Al5Rh4Ru(110) (space group P4/mmm), 6.3 Å thick film / optB88-vdW (remark: doubtful: it includes the strain energy of another functional's geometry) / surface energy: 2.09 J/m²
Ti2WRh (space group P4/mmm), (110) surface, 8.7 Å film / r2SCAN+rVV10 / density of states N(E) averaged over approximately EF ± 0.2 eV: 1.014 states/eV per atom